Q: What does r²SCAN on r²SCAN+rVV10 geometries give for an unsupported 6-cation-layer (001) slab cleaved from ferroelectric o-ZrO2 (Pca21) (polarized along c, with F⁻ and H⁺ adsorbed on the positive and negative surfaces respectively, each at a coverage of 1 per 27 Å²) (remark: not checked against measurements; sensitive to the arrangement of H)?
A: The difference in vacuum energy level, positively poled face minus negatively poled face is -0.23 eV.